{"compound": "Cd2SiAs4", "space_group": "Pnma, orthorhombic", "system": "(101) facet", "method": "r²SCAN", "surface energy [J/m²]": 0.49}
{"compound": "ZnRhLa2", "space_group": "P2_1/m, monoclinic", "system": "point defect Vac_La[0], lanthanum chemical potential at its upper limit", "method": "r²SCAN", "formation energy [eV]": 1.59}
{"compound": "RuMn3Cu3CaO12", "space_group": "R-3, rhombohedral", "system": "point defect Vac_O[0]", "method": "r²SCAN", "change of the net moment by a vacancy [μB]": 2.15}
{"compound": "TaCu2RbTe4", "space_group": "Ama2, orthorhombic", "system": "(010) facet", "method": "r²SCAN", "surface energy [J/m²]": 0.12}
{"compound": "SnHgRb2Te4", "space_group": "I-42m, tetragonal", "system": "point defect Vac_Te[0], tellurium chemical potential at its upper limit", "method": "r2SCAN+rVV10", "formation energy [eV]": 1.19}
{"compound": "Cr2LaCaO6", "space_group": "Pmn2_1, orthorhombic", "system": "point defect Vac_La[0]", "method": "r²SCAN", "change of the net moment by a vacancy [μB]": 0.22}
{"compound": "chalcopyrite InCuSe2", "system": "(110) facet", "method": "RPBE", "remark": "relaxed again to a volume 9% larger than its try's", "adsorption energy of H by RPBE [eV]": 0.60, "adsorption energy of OH by RPBE [eV]": 0.62, "adsorption energy of H less that of OH by RPBE [eV]": -0.02}
{"compound": "W8FeLu7O32", "space_group": "P1, triclinic", "method": "r2SCAN+U", "density [g/cm³]": 9.57, "energy above competing phases [meV/atom]": 23}
{"compound": "Hf2GeSb3", "space_group": "P-4m2, tetragonal", "method": "r2SCAN+rVV10", "density [g/cm³]": 9.99, "energy above competing phases [meV/atom]": 3, "cohesive energy [eV/atom]": 4.83, "states at Fermi level [per eV per atom]": 0.31}
{"compound": "In16O24F", "space_group": "R-3, rhombohedral", "system": "nonmagnetic calculation", "method": "r2SCAN+rVV10", "formation energy [eV per atom]": -1.86}
{"compound": "Ga3Cu2Ho3", "space_group": "Cmcm, orthorhombic", "system": "(010) facet", "method": "RPBE", "adsorption energy of CO by RPBE [eV]": -1.17}
{"compound": "SnCu3P7", "space_group": "P2_1/m, monoclinic", "method": "r²SCAN", "bulk modulus [GPa]": 61}